DFT results

1. Zn2TeSe (I-42d): r2SCAN+rVV10 density 5.57 g/cm3, formation energy ΔEcp relative to the most competing phases 14 meV per atom, cohesive energy (E_coh) 2.81 eV/atom
2. Ti2O3 (Ia-3): DFT-r2SCAN density 4.46 g/cm3, formation energy ΔEcp relative to the most competing phases 52 meV per atom, cohesive energy (E_coh) 6.69 eV/atom, electronic DOS g(EF) 0.40 per eV per atom; vs experimental value: Ti2O3 (R-3c): density = 4468 kg/m³, cohesive energy = 6.666 eV per atom
3. SnNiLa2S6 (No. 12): r2SCAN+rVV10 density 4.79 g/cm3, formation energy ΔEcp relative to the most competing phases 138 meV per atom, cohesive energy (E_coh) 4.95 eV/atom
4. PtTi3P2 (No. 6): r2SCAN+rVV10 density 7.08 g/cm3, formation energy ΔEcp relative to the most competing phases 76 meV per atom, cohesive energy (E_coh) 5.82 eV/atom, electronic DOS g(EF) 0.43 per eV per atom
5. ZnGaSe2 (Cmc21), no spin: r2SCAN+rVV10 density 5.09 g/cm3, cohesive energy (E_coh) 3.25 eV/atom
6. RhPd2 (P-3m1): DFT-r2SCAN density 12.03 g/cm3, formation energy ΔEcp relative to the most competing phases 11 meV per atom, cohesive energy (E_coh) 4.54 eV/atom, electronic DOS g(EF) 1.37 per eV per atom
7. Mg3Bi2O7 (No. 2), spin-restricted: r2SCAN+rVV10 density 6.92 g/cm3, cohesive energy (E_coh) 4.60 eV/atom
8. BiPt2KFr3Sb3 (No. 11): r2SCAN+rVV10 density 7.25 g/cm3, formation energy ΔEcp relative to the most competing phases 5 meV per atom
9. TiMnGeO6 (No. 31): r2SCAN+U density 5.18 g/cm3, formation energy ΔEcp relative to the most competing phases 7 meV per atom
10. Mn2V2C3 (No. 166): DFT-r2SCAN density 6.25 g/cm3, cohesive energy (E_coh) 5.84 eV/atom, electronic DOS g(EF) 0.342 per eV per atom
11. Cu3Fe8GeO16 (P-4m2): r2SCAN+U density 5.29 g/cm3, formation energy ΔEcp relative to the most competing phases 81 meV per atom, electronic DOS g(EF) 0.18 per eV per atom
12. ZrF4 (No. 14), spin-restricted: r2SCAN+U+rVV10 density 4.69 g/cm3; vs experimental value: ZrF4 (C2/c): density = 4.66 g/cm³ (X-ray)
13. MoZn2O5 (No. 40): DFT-r2SCAN density 5.23 g/cm3, formation energy ΔEcp relative to the most competing phases 110 meV per atom, cohesive energy (E_coh) 4.63 eV/atom
14. AlLiBPN4 (No. 82): DFT-r2SCAN density 3.29 g/cm3, formation energy ΔEcp relative to the most competing phases 136 meV per atom, cohesive energy (E_coh) 5.34 eV/atom
15. Ni2BaAs2 (No. 12), spin-restricted: DFT-r2SCAN density 6.68 g/cm3, cohesive energy (E_coh) 4.17 eV/atom, electronic DOS g(EF) 0.642 per eV per atom
16. Au2Ge (No. 51), spin-restricted: DFT-r2SCAN density 13.22 g/cm3, cohesive energy (E_coh) 3.53 eV/atom, electronic DOS g(EF) 0.238 per eV per atom